the gas-phase reaction Ru(CO)4(OH2) → Ru(CO)3(OH2) + CO was studied in PBE0-D3(BJ), where its r(Ru-C), leaving ligand, reactant geometry equals 1.946 Å, its sum of Wiberg-Mayer bond orders to the leaving ligand equals 0.80, its relaxed force constant of the breaking bond equals 206 N/m, its sum of Bader atomic charges over the leaving ligand in the reactant equals -0.22 e and its electronic dissociation energy with fragments kept at their geometries in the reactant equals 173 kJ/mol.
the gas-phase reaction Ru(C2Me2)(CO)4 → Ru(C2Me2)(CO)3 + CO (C2Me2: 2-butyne) was studied in PBE0-D3(BJ), where its r(Ru-C), leaving ligand, reactant geometry equals 1.937 Å, its sum of Wiberg-Mayer bond orders to the leaving ligand equals 0.79, its relaxed force constant of the breaking bond equals 229 N/m, its sum of Bader atomic charges over the leaving ligand in the reactant equals -0.12 e and its electronic dissociation energy with fragments kept at their geometries in the reactant equals 183 kJ/mol.